Calculated properties

Compound	Space group	Method	Computed least direct gap [eV]	Computed band gap with spin-orbit coupling [eV]
AuRe3Se4	P-1	hybrid DFT (HSE06)	0.59	0.42